DFT results

With LAK on r2SCAN geometries, we obtain for an O atom (bonded to 1 In and 2 Ga; 3.48 Å from the defect) at an O vacancy (charge +2; the missing O was bonded to 3 In and 1 Zn; nearest metals Zn at 1.7 Å, In at 2.2 Å, In at 2.3 Å, Ga at 3.1 Å and Ga at 3.3 Å) in amorphous InGaZnO4 (remark: such values missed their lab check; a learned potential made the glass; includes a lasting rearrangement of the glass) a nuclear quadrupole coupling constant C_Q of ¹⁷O of 4.63 MHz.